compound, space group, case, functional, calculated band-gap energy [eV]
Sn2Ge3S2Te3, Cm, -2.4% uniaxial strain along [010], PBE0@PBE, 1.1
W2Mo2S5Se3, "P3m1, No. 156", +1.2% isotropic strain within the (0001) plane, r²SCAN+rVV10, 0.1
CoAg4Al7, "P2/m, No. 10", at 4 gigapascals, DFT-PBEsol, 0.0
Zr3Sn3N8, "R-3m, No. 166", -, DFT-PBEsol, 1.8